DFT results

| Formula | System | Theory | net atomic charge of Mn from Bader analysis, defect charge state +1 [e] | net atomic charge of Mn from Bader analysis, defect charge state 0 [e] | net atomic charge of Mn from Bader analysis, defect charge state -1 [e] |
|---|---|---|---|---|---|
| magnesium aluminium oxide spinel | substitutional Mn impurity at the Al site | r2SCAN | 2.00 | 1.80 | 1.47 |